copper dialuminide (CuAl2) (#140), free-standing 2.83 nm thick (110) film, 27-atomic-layer slab, both surfaces Al-terminated, unrelaxed spacing of 0.77 Å to the subsurface Cu layer, T = 300 K, transport along [001] | RPBE on rescaled r²SCAN geometries (remark: not checked against measurements) | ballistic conductance divided by width (Gb/W) 37.3 G₀/nm | ballistic conductance normalised to cross-sectional area 1.00 ×10¹⁵ S/m² | Sharvin conductance per unit area relative to the bulk value 0.888 | relative conductivity σ/σ_bulk (constant-τ approximation, same τ for both) 0.788
nickel monosilicide (NiSi) (#62), free-standing 1.28 nm thick (100) film, 20-atomic-layer slab, both surfaces Si-terminated, unrelaxed spacing of 0.87 Å to the subsurface Ni layer, T = 300 K, transport along [010] | RPBE on rescaled r²SCAN geometries (remark: not checked against measurements) | ballistic conductance divided by width (Gb/W) 8.66 G₀/nm | ballistic conductance normalised to cross-sectional area 0.516 ×10¹⁵ S/m² | Sharvin conductance per unit area relative to the bulk value 0.917 | relative conductivity σ/σ_bulk (constant-τ approximation, same τ for both) 0.565